MgIn3O [Pm-3m] was studied in r2SCAN+rVV10, where its density of states within about 0.2 eV of the Fermi level equals 0.427 states/eV per atom. Within WC, YTi2N3 [P-3m1] (on the lattice of YZr2N3) is found to have a density of states within about 0.2 eV of the Fermi level of 0.414 states/eV per atom. β-tin (-3% uniaxial strain along [110]) was studied in hybrid DFT (HSE06), where its density of states within about 0.2 eV of the Fermi level equals 0.412 states/eV per atom and its mean Fermi velocity equals 14.20 10⁵ m/s. Within DFT (PBEsol), Ti2NbBi [P4/mmm] is found to have a density of states within about 0.2 eV of the Fermi level of 0.783 states/eV per atom, a mean Fermi velocity of 3.227 10⁵ m/s, a shear modulus (Hill average) of 63.89 GPa, a Young's modulus (Hill average) of 164.2 GPa, an elastic constant C11 of 205.9 GPa and an elastic constant C12 of 97.41 GPa. SrLaAg2As2 [P-3m1] (on the lattice of SrLaAg2Sb2) was studied in r2SCAN+SOC, where its density of states within about 0.2 eV of the Fermi level equals 0.431 states/eV per atom. La2SbO2 [I4/mmm] was studied in DFT (PBEsol), where its density of states within about 0.2 eV of the Fermi level equals 0.173 states/eV per atom, its Drude plasma energy (mean over directions) equals 4.020 eV, its Drude plasma energy (in the basal plane) equals 4.921 eV, its Drude plasma energy (along c) equals 0.218 eV, its resistivity times mean free path, ρλ (mean over directions) equals 27.09 10⁻¹⁶ Ω m² and its resistivity times mean free path, ρλ (in the basal plane) equals 18.08 10⁻¹⁶ Ω m². La2GaSn [Amm2] was studied in PBEsol+SOC, where its density of states within about 0.2 eV of the Fermi level equals 1.041 states/eV per atom and its mean Fermi velocity equals 2.311 10⁵ m/s. Within r2SCAN+SOC, SrHgSn [P6_3mc] is found to have a density of states within about 0.2 eV of the Fermi level of 0.120 states/eV per atom. In experiments on unstrained MnAlGe (Cu2Sb type, P4/nmm), the ordered moment is 1.7 μB (for Mn, M(I) site). Within rev-vdW-DF2, Cu2Sb-type MnAlGe [P4/nmm] (-2% biaxial strain in the (110) plane) is found to have a density of states within about 0.2 eV of the Fermi level of 0.613 states/eV per atom, a spin polarisation near the Fermi level of -60.13 %, a largest spin moment on one atom of 1.685 μB, an energy relative to the unstrained cell of 10.88 meV/atom and a mean in-plane stress, positive in tension of -5.663 GPa. SrCu3O4 [Cmmm] (-1.5% uniaxial strain along [010]) was studied in PBEsol+SOC, where its density of states within about 0.2 eV of the Fermi level equals 0.328 states/eV per atom, its largest spin moment on one atom equals 0.182 μB and its largest orbital moment on one atom, in size equals 0.009 μB. Within r2SCAN+rVV10, CaPdSn [P4/nmm] (on the lattice of CaNiSn) is found to have a density of states within about 0.2 eV of the Fermi level of 0.572 states/eV per atom. AgCd2GaO4 [I-42m] was studied in DFT (PBEsol), where its density of states within about 0.2 eV of the Fermi level equals 0.276 states/eV per atom. Within DFT (r2SCAN), SrAuSi [I-4m2] is found to have a density of states within about 0.2 eV of the Fermi level of 0.542 states/eV per atom, a Drude plasma energy (mean over directions) of 2.995 eV, a Drude plasma energy (in the basal plane) of 2.827 eV, a Drude plasma energy (along c) of 3.304 eV, a resistivity times mean free path, ρλ (mean over directions) of 24.19 10⁻¹⁶ Ω m² and a resistivity times mean free path, ρλ (in the basal plane) of 23.82 10⁻¹⁶ Ω m². CsCl-type ruthenium aluminide was studied in vdW-DF-cx, where its density of states within about 0.2 eV of the Fermi level equals 0.804 states/eV per atom and its mean Fermi velocity equals 5.515 10⁵ m/s. Ta2NbIr [Fm-3m] was studied in rev-vdW-DF2, where its density of states within about 0.2 eV of the Fermi level equals 0.448 states/eV per atom and its mean Fermi velocity equals 3.484 10⁵ m/s. Within DFT (LDA), cubic antiperovskite copper palladium nitride is found to have a density of states within about 0.2 eV of the Fermi level of 0.088 states/eV per atom.